When Ge2S3Te (space group Pm, No. 6) (same cell size and shape as Hf2S3Te) is calculated with r2SCAN+D3(BJ), the lowest q = 0 optical phonon frequency ν_opt (minus sign if imaginary) is 62.44 1/cm. When γ-SrRh2As2 is calculated with rev-vdW-DF2, the lowest q = 0 optical phonon frequency ν_opt (minus sign if imaginary) is 97.07 1/cm. When V2Fe (space group P-3m1) (at 7.5 GPa) is calculated with HSE06, the lowest q = 0 optical phonon frequency ν_opt (minus sign if imaginary) is 274.0 1/cm. When SrBi2TiO6 (space group R3, No. 146) (at 4 GPa) is calculated with PBEsol, the lowest q = 0 optical phonon frequency ν_opt (minus sign if imaginary) is 98.37 1/cm, the average high-frequency dielectric constant is 6.449, the static refractive index n(0) averaged over directions is 2.540 and the refractive index difference n_e − n_o is -0.183.